With BEEF-vdW, we obtain for Ce1 O48 Po1 Sr23 Te7 (space group #2) (compare: mixture) a formation energy calculated with the BEEF-vdW functional of -2.387 eV per atom, a standard deviation σ_BEEF of the formation energy E_f of 0.259 eV per atom, a spread in the energy relative to the mixture of competing phases of 5 meV atom⁻¹ and a share of ensemble functionals that energetically favor it over the mixture of competing phases of 1 %.
With BEEF-vdW, we obtain for Co2 P2 Re1 W1 (space group #31) (compare: mixture) a formation energy calculated with the BEEF-vdW functional of -0.350 eV per atom, a standard deviation σ_BEEF of the formation energy E_f of 0.154 eV per atom, a spread in the energy relative to the mixture of competing phases of 80 meV atom⁻¹ and a share of ensemble functionals that energetically favor it over the mixture of competing phases of 40 %.
With BEEF-vdW, we obtain for Mo2GeSi3 (space group P4mm) (compare: mixture) a formation energy calculated with the BEEF-vdW functional of -0.359 eV per atom, a standard deviation σ_BEEF of the formation energy E_f of 0.249 eV per atom, a spread in the energy relative to the mixture of competing phases of 34 meV atom⁻¹ and a share of ensemble functionals that energetically favor it over the mixture of competing phases of 25 %.